Ta-Ir-Rh-Al compound Ta4IrRhAl6 in P-3m1 | r²SCAN | D(E) averaged from about 0.4 eV below to about 0.4 eV above EF 0.508 states/eV per atom
bismuth tin antimonide Bi2Sn3Sb6 in R3m | LDA | D(E) averaged from about 0.4 eV below to about 0.4 eV above EF 0.384 states/eV per atom
Co-Pt-Ni compound Co3PtNi2 in I41/amd, +2.4% biaxial strain in the (001) plane, other dimensions held | r²SCAN | D(E) averaged from about 0.4 eV below to about 0.4 eV above EF 0.852 states/eV per atom | spin polarization P close to the Fermi level -69.65 % | largest local spin magnetic moment μ_spin 2.027 Bohr magnetons
Am-Bi compound AmBi in R-3m | PBEsol (remark: doubtful) | D(E) averaged from about 0.4 eV below to about 0.4 eV above EF 2.286 states/eV per atom
Ta2Sn2S7Se in P3m1, at 1 GPa | v2-sregTM | D(E) averaged from about 0.4 eV below to about 0.4 eV above EF 0.330 states/eV per atom
HfPd in Pmma | HSE06 | D(E) averaged from about 0.4 eV below to about 0.4 eV above EF 0.542 states/eV per atom
Ta-Co-Al-Ga compound Ta8Co2AlGa in P422 | r²SCAN | D(E) averaged from about 0.4 eV below to about 0.4 eV above EF 0.747 states/eV per atom
VWS3Se in P3m1, at 6 GPa | r2SCAN+D3(BJ) | D(E) averaged from about 0.4 eV below to about 0.4 eV above EF 0.189 states/eV per atom | spin polarization P close to the Fermi level -49.86 % | largest local spin magnetic moment μ_spin 0.863 Bohr magnetons